DFT results

Ge6 Hf4 Mn7 [Im3̄m] by r2SCAN meta-GGA => mean Bader charge (Hf) 1.45 e, mean Bader charge (Mn) 0.07 e, mean Bader charge (Ge) -1.05 e
Ba3 Hf1 O15 Ta4 [Pc] by r2SCAN meta-GGA => mean Bader charge (Ba) 1.63 e, mean Bader charge (Hf) 2.72 e, mean Bader charge (Ta) 3.04 e, mean Bader charge (O) -1.32 e
Sc8NSe4S3 [R-3m] by r2SCAN meta-GGA => mean Bader charge (Sc) 1.61 e, mean Bader charge (N) -2.14 e, mean Bader charge (Se) -1.43 e, mean Bader charge (S) -1.68 e
Mg1 Rh5 [Cm] by r2SCAN meta-GGA => mean Bader charge (Mg) 1.59 e, mean Bader charge (Rh) -0.32 e
K2LiInF6 [Fm-3m] by r2SCAN meta-GGA => mean Bader charge (K) 0.90 e, mean Bader charge (Li) 0.92 e, mean Bader charge (In) 2.16 e, mean Bader charge (F) -0.81 e
Cl6 Li1 Mo1 Tl2 [R3̄m] by r²SCAN+U+rVV10 => mean Bader charge (Li) 0.91 e, mean Bader charge (Tl) 0.81 e, mean Bader charge (Mo) 1.74 e, mean Bader charge (Cl) -0.71 e
CuFeO(PO4) [Pnma] by r²SCAN+U => mean Bader charge (Cu) 1.25 e, mean Bader charge (Fe) 1.99 e, mean Bader charge (P) 3.90 e, mean Bader charge (O) -1.43 e
ScZrGe4 [Amm2] by r2SCAN meta-GGA => mean Bader charge (Sc) 1.50 e, mean Bader charge (Zr) 1.48 e, mean Bader charge (Ge) -0.75 e
Ge2 La1 Sn1 [P4/mmm] by r2SCAN meta-GGA => mean Bader charge (La) 1.38 e, mean Bader charge (Sn) -0.19 e, mean Bader charge (Ge) -0.60 e
Cs1 Ge1 O1 Rb1 S1 Se1 [C2/m] by r²SCAN+rVV10 => mean Bader charge (Cs) 0.83 e, mean Bader charge (Rb) 0.82 e, mean Bader charge (Ge) 1.73 e, mean Bader charge (O) -1.30 e, mean Bader charge (Se) -0.99 e, mean Bader charge (S) -1.08 e
Ag1 Ba1 Co1 P1 [P4/nmm] by r2SCAN meta-GGA => mean Bader charge (Ba) 1.21 e, mean Bader charge (Co) 0.13 e, mean Bader charge (Ag) -0.40 e, mean Bader charge (P) -0.93 e
Br6 Fe2 Rb1 [C2] by r²SCAN+U+rVV10 => mean Bader charge (Rb) 0.87 e, mean Bader charge (Fe) 1.30 e, mean Bader charge (Br) -0.58 e
VNiP [P-62m] by r2SCAN meta-GGA => mean Bader charge (V) 1.18 e, mean Bader charge (Ni) -0.11 e, mean Bader charge (P) -1.07 e
Cs6 Te4 Y1 [P6₃mc] by r²SCAN+rVV10 => mean Bader charge (Cs) 0.70 e, mean Bader charge (Y) 1.74 e, mean Bader charge (Te) -1.42 e
Au1 La5 Zn4 [P4/mmm] by r2SCAN meta-GGA => mean Bader charge (La) 1.19 e, mean Bader charge (Au) -1.53 e, mean Bader charge (Zn) -1.11 e
Cr2ZrTe4 [C2/m] by r²SCAN+rVV10 => mean Bader charge (Cr) 0.95 e, mean Bader charge (Zr) 1.60 e, mean Bader charge (Te) -0.87 e
Cs3 Ir1 Li1 O4 [C2/c] by r2SCAN meta-GGA => mean Bader charge (Cs) 0.83 e, mean Bader charge (Li) 0.89 e, mean Bader charge (Ir) 1.36 e, mean Bader charge (O) -1.18 e
Ca2 Cl8 Na1 Sb1 [P2/m] by r²SCAN+rVV10 => mean Bader charge (Na) 0.89 e, mean Bader charge (Ca) 1.60 e, mean Bader charge (Sb) 1.74 e, mean Bader charge (Cl) -0.73 e
grandidierite (MgAl₃SiO₆(BO₃)) by r2SCAN meta-GGA => mean Bader charge (Mg) 1.77 e, mean Bader charge (Al) 2.59 e, mean Bader charge (Si) 3.33 e, mean Bader charge (B) 2.43 e, mean Bader charge (O) -1.70 e
Ag3As [Pm-3m] by r2SCAN meta-GGA => mean Bader charge (Ag) 0.11 e, mean Bader charge (As) -0.32 e
P2 Se7 Zr1 [Fddd] by r²SCAN+rVV10 => mean Bader charge (Zr) 1.99 e, mean Bader charge (P) 0.49 e, mean Bader charge (Se) -0.42 e
As1 Mg1 Ni1 [Pnma] by r2SCAN meta-GGA => mean Bader charge (Mg) 1.65 e, mean Bader charge (Ni) -0.33 e, mean Bader charge (As) -1.32 e
ordered Hf₀.₅Ti₀.₅Al₃ [P4/mmm] by r2SCAN meta-GGA => mean Bader charge (Hf) 0.65 e, mean Bader charge (Ti) 0.87 e, mean Bader charge (Al) -0.25 e
Eu1 Na1 O9 P3 [P1̄] by r2SCAN meta-GGA => mean Bader charge (Na) 0.90 e, mean Bader charge (Eu) 1.69 e, mean Bader charge (P) 3.87 e, mean Bader charge (O) -1.58 e